With r²SCAN+D3(BJ), we obtain for SnReS₂Se₂ in P3m1 ((0001) biaxial strain, ε = -1%) an ε_⊥ (normal to the (0001) plane) of 0.447 %. Calculations on HgPbSeTe in R3m with GGA-PBE yield a formation energy of -0.25 eV per atom. With LDA (VWN), we obtain for Ge₂S₃Se in P3m1 an average DOS within approximately ±0.2 eV of the Fermi level of 0.183 states/eV per atom. With GFN1-xTB (tight binding), we obtain for GaAlAs2 in P3m1 (+4.5% biaxial strain in the (0001) plane) an energy difference ΔE with respect to the unstrained lattice of 32.90 meV per atom and an average in-plane normal stress (+ tensile, − compressive) of 4.695 GPa. With GGA-PBE, we obtain for V₆AlAs in Pm3̄ a formation energy of -0.30 eV per atom. With GGA-PBE, we obtain for Ta₆C₂N in P312 ((0001) biaxial strain, ε = +0.75%) a mean atomic volume of 13.9 Å³ per atom. With SevenNet-l3i5 (machine-learned potential), we obtain for Sn₇Si₅ in P3m1 a minimum optical phonon frequency ω_min at the Γ point (imaginary modes negative) of 18.62 1/cm. With PET-OMAD-S (machine-learned potential), we obtain for Ca₃Hg₂ in P4/mbm a mean atomic volume of 29.1 Å³ per atom. With PET-OMat-S+D3(BJ) (machine-learned potential), we obtain for WMo3S8 in Imm2 a formation energy of -1.00 eV per atom. Calculations on Mg₃FeSi₂O₈ in Pmc2₁ (uniaxial [010] strain of +1.5%) with r²SCAN yield a net magnetization of 0.29 μ_B/atom. With GGA-PBEsol, we obtain for HfRuB in P-62m an average DOS within approximately ±0.2 eV of the Fermi level of 0.250 states/eV per atom. Calculations on rock-salt NaBr in Fm3̄m (+4.5% (001) biaxial strain, out-of-plane dimension fixed) with GGA-PBEsol yield an energy difference ΔE with respect to the unstrained lattice of 15.06 meV per atom and an average in-plane normal stress (+ tensile, − compressive) of 1.790 GPa.